Calculated properties

When an O atom (bonded to 2 Ga and 1 Zn; 2.78 Å from the defect) at an O vacancy holding one H (charge -1; as H on metal; the missing O was bonded to 1 In, 2 Ga and 1 Zn; nearest metals Ga at 1.8 Å, In at 2.5 Å, Ga at 2.5 Å, Zn at 2.7 Å and Zn at 2.9 Å) in low-density non-crystalline InGaZnO4 (mass density 5.53 g/cm³) is calculated with r2SCAN (remark: such values missed their lab check; a learned potential made the glass; it may ionize in a larger cell; metals trap two of the electrons, and in HSE06 such forms are almost never as stable as charge +1; includes a lasting rearrangement of the glass), the ¹⁷O quadrupole coupling constant (C_Q) is 5.02 MHz and the asymmetry parameter η of the electric field gradient tensor is 0.81.